Calculated properties

FeRhPt4 in Amm2, on the lattice of FeRhNi4 / r2SCAN / reflectance at 589 nm 72.15 % / refractive index at 589 nm 3.190 / extinction coefficient at 589 nm 5.317 / refractive index at 193 nm 1.228 / extinction coefficient at 193 nm 2.336
kesterite Cu2CdGeSe4 in I-4, No. 82, fixed MgCu2GeSe4 cell / PBEsol / reflectance at 589 nm 27.05 % / refractive index at 589 nm 2.912 / extinction coefficient at 589 nm 0.814 / refractive index at 193 nm 1.957 / extinction coefficient at 193 nm 2.134